Cu<sub>2</sub>SiTe<sub>2</sub>Se [No. 44]
functional: r²SCAN+rVV10
density ρ: 5.68 g/cm^3
decomposition energy ΔE<sub>d</sub> (compound minus competing phases): 65 meV atom⁻¹
cohesive energy: 3.61 eV/atom
density of states at the Fermi level: 0.15 per eV per atom

LiGeSbTe<sub>3</sub> [No. 156]
functional: DFT-r2SCAN
r2SCAN electron-phonon coupling constant λ at a doping of 0.1 holes per atom: 0.69
logarithmic average phonon frequency ω<sub>log</sub> at 0.1 holes per atom in r2SCAN: 7.3 meV
r2SCAN-based critical temperature for superconductivity in anisotropic theory under p-type doping of 0.1 holes per atom: 2.7 K
superconducting critical temperature T<sub>c</sub> at a hole concentration of 0.1 per atom in r2SCAN: 2.6 K